DFT results

According to MACE-MPA-0 (machine-learned potential), HfSnSe2Te2 in C2/m (remark: doubtful: it relaxed to a cell whose proportions differ from the given one's by over 8%) has a volume per atom of 31.1 Å^3/atom.

According to r²SCAN, rhombohedral Au₃AgSn₃ in R3̄, #148 has a volume per atom of 23.6 Å^3/atom.

According to r²SCAN, monoclinic SnPb₅SeTe₅ in Pm, #6 has a volume per atom of 33.8 Å^3/atom.

According to r2SCAN+SOC, tetragonal Nb₂Si in I4/mcm, #140 has a volume per atom of 16.3 Å^3/atom.